Simulation summary

formula	space group	system	functional	defect formation energy [eV]
Pb3ZrTi2O9	Cm	neutral Zr-on-Ti antisite (5-fold site), 30-atom cell, from the pure elements	PBEsol	-0.57